Calculated properties

* N(O) substitutional point defect at the 180° domain wall with (010) wall plane in FE orthorhombic Pca2_1 HfO2, with the tetragonal pattern kept and the polar layers in register, at +1% biaxial strain across the polar axis, charge -1, defect at (0.25, 0.75, 0.25) of the non-polar parent's cell, 3-fold O site, one defect per 53 Å² of wall, wall moving with oxygen staying in its cation tetrahedron: HSE06 on r2SCAN+rVV10 geometries (remark: not checked against measurements; uncorrected for its images' field, which can attract the wall) activation energy of the single wall step that crosses the defect, taken in the easier direction 0.059 eV, activation energy of the single wall step that crosses the defect, taken in the harder direction 0.069 eV, overall barrier to wall passage through the defect, lower-barrier direction 0.450 eV, overall energy barrier for the domain wall to pass the defect, harder direction 0.450 eV